DFT results

N12 predicts that Cu substituting for Cd (site 2 of 2) in Ba2Cd2As3 (space group C2/m) (1 in 12) (remark: doubtful: it includes the strain energy of another functional's geometry) has an energy of substitution of 0.52 eV.

HSE06 gives orthorhombic Au₇Zn₂Ga₂(010) surface (space group Imm2) (18.5 Å film) (remark: doubtful: it includes the strain energy of another functional's geometry) a surface energy per unit area of 0.61 J/m^2.

r2SCAN gives MnP-type tungsten phosphide(110) surface (8.4 Å film) a mean nearest-neighbor separation of 2.383 Å, an extent of the slab's atomic coordinates along the surface normal of 8.328 Å and a shortest interatomic distance d_min of 2.294 Å.

PBEsol gives trigonal HfZr₂Ru₃ (space group P-3m1) an elastic modulus C33 of 299.1 GPa, an elastic modulus C44 of 105.2 GPa, a Hill-averaged Poisson ratio of 0.308, a longitudinal sound speed in the polycrystalline material of 5.418 km/s, an aggregate shear-wave velocity V_S of 2.856 km/s and a Θ_D (elastic) of 371.5 K.

r2SCAN predicts that a neutral Te interstitial in Sc3Sb2Te (space group P63/mmc) (48-atom cell) has a density of electronic states g(E) within roughly 0.4 eV on either side of the Fermi level of 0.401 states/eV per atom.

PET-MAD-S 1.6 (machine-learned potential) gives cubic ScAgCuIn (space group F-43m) a lowest zone-center optical phonon frequency (negative if imaginary) of 100.7 cm⁻¹.

PBEsol predicts that Ca substituting for Mg in orthorhombic MgZn₂S₂Te (space group Imm2) (1 in 5) has an energy of substitution of -0.72 eV.

r2SCAN predicts that a neutral He interstitial defect in tetragonal YRuGa₅ (space group P4/mmm) (28-atom cell) has a largest atomic shift in the host crystal of 0.093 Å.